tetragonal YPd₃Si [#99] by r2SCAN → ρλ along the worst axis 13.6 ×10⁻¹⁶ Ω m²
monoclinic Ca₃Au₃Sn [#12] by r2SCAN → cell volume per atom 25.3 Å³/atom